Calculated properties

reaction SiFI2* → SiFI* + I* on Si-terminated ZrSi2(021) (axes c < a < b) / optB88-vdW//rev-vdW-DF2 (remark: not checked against measurements) / surface reaction energy ΔE, each adsorbate in its own cell: -0.88 eV